* amorphous In-Ga-O with In:Ga = 3:1, O atom (bonded to 3 In and 1 Ga; 2.69 Å from the defect) at an O vacancy (charge 0; the missing O was bonded to 3 In and 1 Ga; nearest metals In at 1.7 Å, In at 2.0 Å, Ga at 2.4 Å, In at 2.7 Å and In at 3.6 Å): r2SCAN (remark: such values missed their lab check; a learned potential made the glass) C_Q(¹⁷O) 4.40 MHz, asymmetry parameter η of the electric field gradient tensor 0.39
* amorphous In-Zn-O with In:Zn = 1:2, O atom (neighbours Zn at 1.95 Å (which has 4 O), Zn at 1.97 Å (4 O), In at 2.17 Å (5 O), In at 2.48 Å (6 O)), defect-free, melt-quenched sample 6, broadened by 1 eV, energy scale aligned to the experimental peak of ZnO: r2SCAN with a full core hole (remark: such values missed their lab check; a learned potential made the glass) E_onset (O K-edge, σ = 0.25 Mb) 531.40 eV, O K-edge XAS intensity-weighted average energy (IWAE, 528–548 eV) 538.23 eV, 1st peak energy in O K-XANES (of 2 peaks) 533.9 eV, energy position of oxygen K-edge XANES peak 2 of 2 537.9 eV
* pristine (0001) facet of Ru, ordered monolayer of the phosphonic acid C10H6F17O3P (R-PO(OH)2 → RPO3H* + ½ H2, R = 1H,1H,2H,2H-perfluorodecyl), 2-molecule cell, 3.17 molecules/nm²: optB88-vdW on rev-vdW-DF2 geometries (remark: this kind of calculation missed its lab check; such changes were mostly too negative; noisy by about 0.05 eV) work function difference (coated minus uncoated) -0.49 eV
* SiO2 film on Si3N4, O atom (bonded to 1 Si at 1.62 Å and 1 As at 1.90 Å with an angle of 119°; bonded to the added As; 0.8 Å into the amorphous Si3N4 from the interface) at a Si dangling bond (backed by two N and one O) with As in place of the Si (charge -2; at the interface) in a stack: r2SCAN ΔSCF on HSE06 geometries (remark: atoms' shifts narrowly missed their lab check; one small model of the interface) defect-induced shift in the O 1s binding energy of the same atom -2.62 eV
* monoclinic gallium sesquioxide, iridium at the gallium position, charge +2, spin 1, on the Ga site with 6 O at a mean 2.00 Å, about Cs symmetry, nucleus: Ga with 4 O at 1.82 to 1.90 Å, 3.41 Å from the atom with the most spin, mean of 2 alike: HSE06 ⁶⁹Ga quadrupole coupling constant 25.1 MHz, ηQ 0.09, integrated spin magnetization in the atom's Voronoi volume 0.000 electrons, s-orbital spin population in the atom's PAW sphere -0.001 electrons, spin-up minus spin-down p occupation in the atom's PAW sphere -0.001 electrons, atomic d spin population ρd (PAW sphere) 0.002 electrons
* (101)-oriented α-cristobalite SiO2 with a single-silanol surface concentration of 4.9 × 10¹⁴ cm⁻², adsorbed product of the step O-Sb(OEt)2* + H2S → O-Sb(OEt)(SH)* + EtOH (earlier: Sb(OEt)3 binds at O-H and loses OEt as EtOH), surface coverage 0.61 nm⁻²: r2SCAN on r2SCAN+rVV10 geometries (remark: the product may have lower forms) ΔVL on adsorption with respect to the adsorbate-free substrate -0.29 eV
* amorphous In-Ga-Zn-O (In:Ga:Zn = 1:1:4), O atom (bonded to 2 In and 2 Zn; 3.00 Å from the defect) (the lower in coupling of 2 such) at an O vacancy holding one H (charge +1; as H on metal; the missing O was bonded to 2 In and 2 Zn; nearest metals In at 1.9 Å, Zn at 2.0 Å, Zn at 2.2 Å, In at 3.0 Å and Ga at 3.0 Å): LAK on r2SCAN geometries (remark: such values missed their lab check; a learned potential made the glass) C_Q(¹⁷O) -3.94 MHz
* gallium mononitride, complex of lithium at the gallium position and scandium at the gallium position, charge -1, spin 1/2, about C1 symmetry, nucleus: Ga with 4 N at 1.93 to 1.95 Å, 1.94 Å from the atom with the most spin, the lower in isotropic coupling's size of 2 such: DD-PBE0 on HSE06 geometries ⁶⁹Ga quadrupole coupling constant 13.4 MHz, integrated spin magnetization in the atom's Voronoi volume -0.005 electrons
* O3 adsorbed on bare RuO2(110), coverage 0.85 per nm², intact: r2SCAN+rVV10 (remark: the slab's magnetism is unchecked; the slab's magnetism is probably much exaggerated; at best metastable, as a reacted form is lower in r2SCAN+rVV10) surface deformation energy 0.53 eV, distortion energy of the adsorbate, E_dist,ads 0.84 eV, interaction energy between the deformed adsorbate and the deformed surface -4.40 eV, nonlocal correlation contribution to the adsorption energy (dispersion) -0.29 eV, ΔZPE of adsorption 0.02 eV, largest harmonic wavenumber of the adsorbed species 838 cm^-1
* hafnium zirconate [P-1], tantalum interstitial, ordered compound, μi set to the pure elements: HSE06 (remark: a lower state may be missing; a hybrid suits this metal reservoir poorly; not checked against measurements) formation energy (charge 0, Fermi level at VBM) 5.97 eV, formation energy (charge -1, Fermi level at VBM) 10.82 eV
* amorphous Ga-Zn-O with Ga:Zn = 1:5, O atom (bonded to 4 Zn; 2.59 Å from the defect) at an O vacancy holding one H (charge -1; as H on metal; the missing O was bonded to 2 Ga and 1 Zn; nearest metals Ga at 1.4 Å, Ga at 1.6 Å, Zn at 1.7 Å, Zn at 3.2 Å and Zn at 3.3 Å): r2SCAN (remark: not checked against measurements; a learned potential made the glass; it may ionize in a larger cell; metals trap two of the electrons, and in HSE06 such forms are almost never as stable as charge +1; without the cell's charged background, about 0.2 eV higher per unit of positive charge; with the core hole its sign may differ) O 1s binding energy shift in the initial-state approximation, relative to the O mean in the pristine film -0.02 eV, O 1s binding energy shift without final-state effects, relative to the same atom in the absence of the defect -0.12 eV
* amorphous Ga-Zn-O with Ga:Zn = 5:1, O atom (neighbours Ga at 1.83 Å (which has 4 O), Ga at 1.96 Å (5 O), Ga at 1.97 Å (5 O)), defect-free, melt-quenched sample 7: r2SCAN (remark: not checked against measurements; a learned potential made the glass) O 1s binding energy shift in the initial-state approximation, relative to the O mean in the pristine film -0.35 eV
* clean Ge(100)-p(2×2) surface with asymmetric dimers, surface Ge atom (bonded to 3 Ge, and to N of the adsorbate; 0.3 Å below the adsorbate-free surface's top heavy atom) beside reacted Ta(NMe2)5 (split into C8H24N4Ta (on Ge) and C2H6N (on Ge)), surface coverage 0.78 nm⁻²: r2SCAN+rVV10 (remark: other products may be lower) lower end of the Ge–Ge bond-length range 2.47 angstrom, Ge-Ge bond length (max) 2.58 angstrom, Ge(surface)-N(adsorbate) bond distance 1.89 angstrom
* wurtzite ZnO [P63mc], F on O's site next to N on O's site, charge +1, Cs symmetry: r2SCAN average distance between the defect N atom and 2 neighboring Zn atoms 1.909 angstrom, average distance between the defect F atom and 3 neighboring Zn atoms 2.142 angstrom, net integrated spin magnetization 1 μB
* 4H-carborundum, sulfur at the carbon position, 4H polytype, charge +1, spin 1/2, on the hexagonal site of C, about Cs symmetry, nucleus: Si with 4 C at 1.88 to 1.89 Å, 2.71 Å from the atom with the most spin, mean of 2 alike: DD-PBE0 on HSE06 geometries integrated spin magnetization in the atom's Voronoi volume 0.052 electrons
* an intermediate of the gas-phase protolysis Pt(MeCp)(CH3)3 + HBr → Pt(MeCp)(CH3)2Br + CH4, singlet, whose only reacting bonds are the old Pt-C and the new H-C: ωB97X-D3(BJ) S − ΣS(free reactants) at 298 K, 1 bar -142.8 J/(mol K), Pt···H separation in the additional bonding contact between the reactants 1.90 angstrom, Mayer bond order of the extra platinum–hydrogen bond connecting the two reactant fragments 0.20, net charge of the first reactant fragment from Hirshfeld population analysis 0.61 e
* cubic SrTiO3 (Pm-3m) with Zr on 6.25% of the Ti sites (1.0×10²¹ cm⁻³), periodic array of neutral dopants, at the undoped r2SCAN lattice, no spin-orbit coupling: HSE06 on r2SCAN geometries (remark: not checked against measurements; forms that distort the whole host were lower) impurity scattering potential for electrons (rms matrix element times cell volume) at q = 0.80 Å⁻¹ and 0.09 eV from the conduction band edge 69 eV Å³
* the gas-phase protolysis WO2Cl2 + CH3CH2OH → WO2(CH3CH2O)Cl + HCl: ωB97X-D3(BJ) entropy change from separated reactants to the transition state on the singlet potential energy surface at 298 K and 1 bar -171.3 J/(mol K), ZPE contribution to ΔH‡ relative to the separated reactants on the singlet surface -9.1 kJ/mol
* gaseous NbF5(thf), name: pentafluoro(tetrahydrofuran)niobium: PBE0-D3(BJ)//ωB97X-D3(BJ) (remark: not checked against measurements) vertical IE 10.97 eV, IE_ad (cation made up of loosely associated fragments) 9.81 eV, EA (vertical) 0.51 eV, EA_adiab 1.23 eV, vertical detachment energy (VDE) of the anion 2.07 eV
* the reaction Al(Me-amd)(C2H5)* → Al(Me-amd)* + C2H5* on Al-terminated NiAl(100), Me-amd: N,N'-dimethylacetamidinate: optB88-vdW//rev-vdW-DF2 (remark: this method puts whole depositions too far uphill) reaction energy with each species adsorbed separately 0.03 eV
* cadmium(II) selenide [P63mc], nitrogen on a selenium site at an I2-type (0001) stacking fault, charge q = -1, vs. the same site in the bulk on the polar fault's lower-energy side: HSE06 on r2SCAN geometries (VASP) (remark: not checked against measurements; uncertain by about 0.01 eV from the potential step across the fault) E_site (cubic stacking, 0.4 Å from the fault midplane toward the anion face) 0.034 eV, site energy ΔE in a cubic stacking environment, 3.1 Å from the centre of the planar defect towards the cation-terminated face 0.013 eV
* wurtzite CdS (P63mc) with I on 1.39% of the S sites (2.8×10²⁰ cm⁻³), periodic array of neutral dopants, at the undoped r2SCAN+rVV10 lattice, no spin-orbit coupling: LAK on r2SCAN geometries (remark: not checked against measurements) Fermi level position with respect to the conduction band edge (EF − Ec) 0.622 eV
* amorphous In-Ga-Zn-O (In:Ga:Zn = 1:4:1), Zn atom (bonded to 4 O; 3.65 Å from the defect) at an O vacancy holding one H (charge +1; as H on metal; the missing O was bonded to 2 Ga and 1 Zn; nearest metals Ga at 1.9 Å, Ga at 1.9 Å, Zn at 2.3 Å, Zn at 3.6 Å and Zn at 3.7 Å): r2SCAN (remark: not checked against measurements; a learned potential made the glass; without the cell's charged background, about 0.2 eV higher per unit of positive charge; with the core hole its sign may differ) Zn 1s binding energy shift in the initial-state approximation, relative to the Zn mean in the pristine film 0.34 eV, Zn 1s binding energy shift without final-state effects, relative to the same atom in the absence of the defect 0.11 eV
* monoclinic zirconium(IV) oxide [P21/c], scandium at the zirconium position, charge +1, spin 1, about C1 symmetry, nucleus: O with 3 Zr at 2.04 to 2.23 Å, 2.65 Å from the atom with the most spin: r2SCAN on HSE06 geometries (remark: a lower, rearranged state exists; in a test radical the isotropic part was over 25% off the all-electron value) ¹⁷O A_iso -9.43 MHz, ¹⁷O dipolar hyperfine coupling T (A∥ = a_iso + 2T) -7.30 MHz